First-principles data

Compound	Space group	Case	Method	Result
C₇H₃IN₄	P2₁	at a pressure of 3 GPa	HSE06+D3(BJ)	computed minimum direct band gap 3.342 eV; hole effective mass (harmonic mean over directions) 1.312 m0
AgSbS₁₆F₆	C2/c	at a pressure of 1.5 GPa	DD-r2SCANH	computed minimum direct band gap 4.219 eV
CHN₅O₃	Cc	-	HSE06+D3(BJ)	computed minimum direct band gap 4.583 eV
SnGe₃Si₆	Imm2	-	SCAN	computed minimum direct band gap 0.253 eV